First-principles data

Compound, Case, Theory, Remark, Result
reaction NiCp(NO)* → Ni(Cp)* + NO* on Al/Ni-terminated NiAl(110), -, harmonic transition-state theory on optB88-vdW//rev-vdW-DF2, the same calculation in rev-vdW-DF2 missed its lab check on barriers, "log10 of the forward rate constant in s⁻¹ (200 °C) 6.9; log10 of the forward rate constant in s⁻¹ (300 °C) 8.0; log10 of the forward rate constant in s⁻¹ (400 °C) 8.8; log10 of the backward rate constant in s⁻¹ (300 °C, per site at unit coverages) 7.8; log10 of the reaction probability per collision from the gas (300 °C) 0.0"
the reaction I2* → 2 I* on Al-terminated γ-TiAl(110), -, harmonic transition-state theory on r²SCAN+rVV10//rev-vdW-DF2, the same calculation in rev-vdW-DF2 missed its lab check on barriers; the saddle is mainly another motion than the bond's breaking; the slab's lower magnetic state isn't used, "log10 of the forward rate constant in s⁻¹ (200 °C) 10.3; log10 of the forward rate constant in s⁻¹ (300 °C) 10.6; log10 of the forward rate constant in s⁻¹ (400 °C) 10.9; log10 of the backward rate constant in s⁻¹ (300 °C, per site at unit coverages) -5.1; log10 of the reaction probability per collision from the gas (300 °C) 0.0"
reaction Ru(tmm)(CO)2* → Ru(tmm)(CO)* + CO* on Ru(0001), tmm: trimethylenemethane, harmonic transition-state theory on rev-vdW-DF2, "this method missed its lab check on barriers; the barrier may be too low, as DFT didn't follow the whole path", "log10 of the forward rate constant in s⁻¹ (200 °C) 9.2; log10 of the forward rate constant in s⁻¹ (300 °C) 9.9; log10 of the forward rate constant in s⁻¹ (400 °C) 10.4; log10 of the backward rate constant in s⁻¹ (300 °C, per site at unit coverages) 5.4"
cyclo[CCH(O)CH₂CH₂CCHCHCH]* → CCHCHCHCCH₂CH₂CHO* on Rh(111), -, harmonic transition-state theory on RPBE//rev-vdW-DF2, -, log10 of the forward rate constant in s⁻¹ (200 °C) 5.9; log10 of the forward rate constant in s⁻¹ (300 °C) 7.2; log10 of the forward rate constant in s⁻¹ (400 °C) 8.2; log10 of the backward rate constant in s⁻¹ (300 °C) 6.5
BI₃* dissociation to BI₂* + I* at the (111) surface of molybdenum, -, harmonic transition-state theory on rev-vdW-DF2, this method missed its lab check on barriers; no saddle was found on the path; a reactant or product has no intact minimum; further bonds break past the saddle, log10 of the forward rate constant in s⁻¹ (200 °C) 12.5; log10 of the forward rate constant in s⁻¹ (300 °C) 12.6; log10 of the forward rate constant in s⁻¹ (400 °C) 12.7; log10 of the reaction probability per collision from the gas (300 °C) 0.0
reaction SiF* + H* → HF* + Si* on Si-terminated hexagonal MoSi2(10-11), -, harmonic transition-state theory on rev-vdW-DF2, this method missed its lab check on barriers, "log10 of the forward rate constant in s⁻¹ (200 °C, per site at unit coverages) -7.0; log10 of the forward rate constant in s⁻¹ (300 °C, per site at unit coverages) -3.5; log10 of the forward rate constant in s⁻¹ (400 °C, per site at unit coverages) -1.0; log10 of the backward rate constant in s⁻¹ (300 °C, per site at unit coverages) 8.7"
reaction Ta((CH3)3CN)(N(CH3)2)(NH3)* → Ta((CH3)3CN)(HN(CH3)2)(NH2)* on N-terminated ε-TaN(10-11), -, harmonic transition-state theory on r²SCAN+rVV10//rev-vdW-DF2, the same calculation in rev-vdW-DF2 missed its lab check on barriers, log10 of the forward rate constant in s⁻¹ (200 °C) -2.5; log10 of the forward rate constant in s⁻¹ (300 °C) 0.2; log10 of the forward rate constant in s⁻¹ (400 °C) 2.1; log10 of the backward rate constant in s⁻¹ (300 °C) -0.9
reaction Rh(acac)2* → Rh(acac)* + acac* on Al/Rh-terminated RhAl(110), acac: acetylacetonate, harmonic transition-state theory on optB88-vdW//rev-vdW-DF2, "the same calculation in rev-vdW-DF2 missed its lab check on barriers; the barrier may be far too high, as the path may not begin at the reactant's lowest pose", "log10 of the forward rate constant in s⁻¹ (200 °C) 6.4; log10 of the forward rate constant in s⁻¹ (300 °C) 7.9; log10 of the forward rate constant in s⁻¹ (400 °C) 9.0; log10 of the backward rate constant in s⁻¹ (300 °C, per site at unit coverages) 2.2"